{"formula": "LiScAuIn", "sg": "F-43m, #216", "xc": "mBJ", "mean electron effective mass [m_e]": 0.71}
{"formula": "K4SeSO6", "sg": "P3m1, #156", "case": "-3% biaxial strain in the (0001) plane", "xc": "r2SCAN+D3(BJ)", "calculated smallest direct gap [eV]": 4.943}
{"formula": "YBaCuFeO5", "sg": "P4mm, #99", "case": "+1% uniaxial strain along [001]", "xc": "DFT (r2SCAN)", "remark": "not the ground state", "mean transverse strain [%]": -0.160}
{"formula": "Ta3Be2", "sg": "P4/mbm, #127", "xc": "DFT (PBEsol)", "elastic constant C33 [GPa]": 301.8, "elastic constant C44 [GPa]": 125.2, "Poisson's ratio (Hill average)": 0.264, "longitudinal speed of sound in a polycrystal [km/s]": 5.048, "transverse speed of sound in a polycrystal [km/s]": 2.860, "elastic Debye temperature [K]": 394.5}
{"formula": "LiCuGa2Se4", "sg": "I-42m, #121", "xc": "hybrid DFT (HSE06)", "density [g/cm³]": 4.845, "mean distance to the nearest neighbour [Å]": 2.441, "lattice constant a [Å]": 5.545, "lattice constant c [Å]": 11.72, "mean distance from the Ga site to its 4 nearest neighbours [Å]": 2.435}
{"formula": "Hf2IrPtCu2Al2", "sg": "P-4m2", "xc": "DFT (PBEsol)", "bulk modulus [GPa]": 181}
{"formula": "NaRuO3", "sg": "P21/m", "xc": "DFT (PBEsol)", "longitudinal speed of sound in a polycrystal [km/s]": 4.891, "transverse speed of sound in a polycrystal [km/s]": 2.586, "elastic Debye temperature [K]": 377.3}
{"formula": "TiNbF6", "sg": "Fm-3m, #225", "xc": "SevenNet-l3i5 (machine-learned potential)", "shear modulus (Hill average) [GPa]": 25.47, "Young's modulus (Hill average) [GPa]": 70.60, "elastic constant C11 [GPa]": 229.6, "elastic constant C12 [GPa]": 40.21, "elastic constant C44 [GPa]": 5.94, "Poisson's ratio (Hill average)": 0.386}
{"formula": "ordered Cu2HgSi0.5Ge0.5S4", "sg": "Pm, #6", "xc": "DFT (PBEsol)", "bulk modulus [GPa]": 81}
{"formula": "LaAu2In2", "sg": "I4/mmm, #139", "xc": "PET-OMat-S (machine-learned potential)", "formation energy [eV/atom]": -0.59}
{"formula": "ordered Cs0.5Rb0.5InI3", "sg": "Cm, #8", "case": "on the lattice of CsRbIn2Br6", "xc": "DFT (PBEsol)", "calculated band gap [eV]": 1.82}
{"formula": "VCrSe4", "sg": "P2/m", "xc": "r2SCAN+rVV10", "remark": "doubtful: two programs disagree under rVV10", "density of states within about 0.4 eV of the Fermi level [states/eV per atom]": 0.511, "spin polarisation near the Fermi level [%]": 68.48, "energy of mixing from VSe2 and CrSe2 in the P-3m1 structure [meV/atom]": 7.844}